First-principles data

compound, symmetry, system, theory, remark, result, measured
sodium niobium tungsten oxide (NaNbWO₆), P4̄2₁m, -, r2SCAN, -, volume 12.4 Å³ per atom, -
BeZn₄Se₃Te₂, Imm2, -, LAK, -, calculated band gap 2.07 eV, -
Fe₆GeO₈, Fm3̄m, under 6 GPa pressure, HSEsol, -, largest spin moment on one atom 2.017 μB, -
ScCoCuSn, F-43m, -, LAK, -, formation energy -0.11 eV per atom, -
intermetallic FeRh₂In, Pm3̄m, -, PET-OMat-S (machine-learned potential), -, bulk modulus 168 GPa, -
CdZn₂SeTe₂, P3m1, -, PET-OMAD-S (machine-learned potential), without LO-TO splitting, highest zone-center phonon frequency 195 cm⁻¹, -
intermetallic Nb₄Ag, I4/m, -, r2SCAN+SOC, -, volume 18.1 Å³ per atom, -
magnesium gold fluoride (MgAu₂F₁₂), P4̄m2, under 2 GPa pressure, B3LYP, -, calculated band gap 3.49 eV, -
L21 TaCo₂Al, -, +0.5% biaxial strain parallel to (001), MVS, -, calculated band gap 0.00 eV, -
zinc-blende CuCl, F4̄3m, -, PBEsol, -, bulk modulus 63 GPa, bulk modulus = 39.3 GPa (sphalerite)
BiSe2, P-1, at 4 GPa, HSE12+SOC, -, calculated smallest direct gap 0.377 eV, -
magnesium tin nitride (MgSn₃N₄), I4/mmm, -, MACE-MPA-0 (machine-learned potential), -, volume 13.2 Å³ per atom, -
C18H10Br2N2, P21/c, -, rVV10, -, bulk modulus 17 GPa, -
Hf₂W₂SSe₇, P3m1, -, HSE06, -, calculated band gap 0.00 eV, -
copper gallium tin selenide (CuGaSnSe₄), I4̄, +2% biaxial strain parallel to (001), PBEsol, -, "energy relative to the unstrained cell 2.958 meV/atom; mean in-plane stress, positive in tension 1.001 GPa", -
HgZn4S3Se2, Imm2, -, LDA, -, hole mass (harmonic mean over directions) 0.245 m_e, -